Simulation summary

Compound & Symmetry & Method & Result \\
\hline
Fe2Zn & Cmcm & r2SCAN & worst-axis ρ$_{0λ}$ 12.4 ×10⁻¹⁶ Ω m²; charge-current spin polarization P$_j$ 75 % \\
BaFe2GeN2 & P21/m & r2SCAN & worst-axis ρ$_{0λ}$ 542 ×10⁻¹⁶ Ω m² \\
Au$_2$AgMg$_8$ & No. 71 & r2SCAN & worst-axis ρ$_{0λ}$ 17.5 ×10⁻¹⁶ Ω m² \\
Cu$_5$RuY$_6$ & No. 65 & r2SCAN & worst-axis ρ$_{0λ}$ 14.3 ×10⁻¹⁶ Ω m² \\
Sn$_2$InRh$_3$Y$_3$ & No. 38 & r2SCAN & worst-axis ρ$_{0λ}$ 21.8 ×10⁻¹⁶ Ω m² \\
Ba2MgAu4Ga3 & P-4m2 & r2SCAN & worst-axis ρ$_{0λ}$ 18.6 ×10⁻¹⁶ Ω m² \\
Al$_2$Ga$_6$Ca & No. 71 & r2SCAN & worst-axis ρ$_{0λ}$ 21.3 ×10⁻¹⁶ Ω m² \\
Pd$_6$ZrTe & No. 123 & r2SCAN & worst-axis ρ$_{0λ}$ 20.0 ×10⁻¹⁶ Ω m² \\
Pt$_2$Pd$_4$La$_2$Ge & No. 139 & r2SCAN & worst-axis ρ$_{0λ}$ 47.3 ×10⁻¹⁶ Ω m² \\
AlSr$_2$Ge & No. 38 & r2SCAN & worst-axis ρ$_{0λ}$ 214 ×10⁻¹⁶ Ω m² \\
Al$_3$Ga$_2$Ba$_4$ & No. 12 & r2SCAN & worst-axis ρ$_{0λ}$ 40.7 ×10⁻¹⁶ Ω m²; charge-current spin polarization P$_j$ -3 % \\
Al$_3$Ga$_4$AgCa$_2$ & No. 115 & r2SCAN & worst-axis ρ$_{0λ}$ 71.9 ×10⁻¹⁶ Ω m² \\
Ac4RhIr2 & C2/m & r2SCAN & worst-axis ρ$_{0λ}$ 25.7 ×10⁻¹⁶ Ω m² \\
Ga$_6$La$_2$Ca & No. 191 & r2SCAN & worst-axis ρ$_{0λ}$ 26.8 ×10⁻¹⁶ Ω m² \\
Mn2ZnC & R3m & r2SCAN & worst-axis ρ$_{0λ}$ 30.7 ×10⁻¹⁶ Ω m² \\
CuRhNiZr & No. 47 & r2SCAN & worst-axis ρ$_{0λ}$ 40.7 ×10⁻¹⁶ Ω m² \\
GaHf$_4$C$_2$Te & No. 187 & r2SCAN & worst-axis ρ$_{0λ}$ 73.2 ×10⁻¹⁶ Ω m² \\
Ga$_2$Rh$_2$YLa & No. 164 & r2SCAN & worst-axis ρ$_{0λ}$ 23.5 ×10⁻¹⁶ Ω m² \\
SnIn$_3$Y$_2$Te$_6$ & No. 12 & r2SCAN+rVV10 & worst-axis ρ$_{0λ}$ 74.1 ×10⁻¹⁶ Ω m² \\
Al$_2$Sr$_3$Ge$_2$ & No. 71 & r2SCAN & worst-axis ρ$_{0λ}$ 462 ×10⁻¹⁶ Ω m² \\
Ag$_2$LaBaSb$_2$ & No. 164 & r2SCAN+rVV10 & worst-axis ρ$_{0λ}$ 176 ×10⁻¹⁶ Ω m² \\
Sc8Ag2Al & C2/m & r2SCAN & worst-axis ρ$_{0λ}$ 34.3 ×10⁻¹⁶ Ω m² \\
Y2RhZn16 & R3m & r2SCAN & worst-axis ρ$_{0λ}$ 23.0 ×10⁻¹⁶ Ω m² \\
Ga$_2$AuBaGe & No. 107 & r2SCAN & worst-axis ρ$_{0λ}$ 38.3 ×10⁻¹⁶ Ω m² \\